Calculated properties

| Formula | Space group | System | Method | Shortest I-Al distance [Å] | Shortest I-Pt distance [Å] | Distance of I from the nearest ideal Pt site (a vacated one) [Å] |
|---|---|---|---|---|---|---|
| Al2 Pt1 | Fm-3m, cubic | iodine interstitial (I_i), most stable site, I takes a site of Pt and pushes that atom out, I next to 8 Al and 1 Pt, host Pt displaced off the lattice sites | DFT-r2SCAN | 2.84 | 3.38 | 0.39 |